Computed values

According to PBEsol, FeCo (Pnma) (lattice parameters set to TiCo values) has an electronic density of states near the Fermi level (within about 0.2 eV) of 0.913 states/eV per atom, a spin polarization around the Fermi energy of -61.07 % and a highest spin moment of any atom of 2.825 μB. In experiments on unstrained Fe0.5Co0.5 (alloy), the ordered moment is 2.9 μB (for Fe, neutron diffraction).
At the PBEsol level, calcite-type NiCO3 (uniaxial [1-100] strain of +1%) (remark: not the ground state) shows a magnetization M of 0.40 μB per atom.
According to HSE06, In3PAs2 (Cm) has a volumetric mass density of 5.284 g cm⁻³ and an average nearest-neighbor distance of 2.598 angstrom.
According to r²SCAN, Hf3Ti3GeSi2 (P-62m) has a cell volume per atom of 17.3 Å^3/atom.